compound	case	method	remark	O K-edge XANES onset energy at σ = 0.25 Mb [eV]	intensity-weighted mean energy of the O K-edge absorption (528–548 eV) [eV]	O K-edge XAS peak position (1st of 6 peaks) [eV]	E_peak (O K-edge XAS, 2nd of 6 peaks) [eV]	position of the 3rd of 6 oxygen K-edge X-ray absorption peaks [eV]	O K-edge XANES peak energy (peak 4 of 6) [eV]
amorphous InGaZnO4 of low density (5.53 g/cm³)	O atom (neighbours In at 2.04 Å (which has 4 O), In at 2.13 Å (5 O), In at 2.16 Å (6 O)), defect-free, quenched sample 7, 1 eV broadening, energy scale calibrated to ZnO's measured peak	r2SCAN with half a core hole	such values missed their lab check; a learned potential made the glass	530.55	538.34	531.9	534.1	536.8	539.1